Fe2Au5Si (iron gold silicide) (Pbam, no. 55) by MACE-MPA-0 (machine-learned potential) (remark: not the ground state; doubtful: it relaxed to a cell whose proportions differ from the given one's by over 8%) => formation energy 0.21 eV per atom
YScGaN3 (yttrium scandium gallium nitride) (Imm2, no. 44), at 10 GPa by LAK => electron effective mass 0.40 electron masses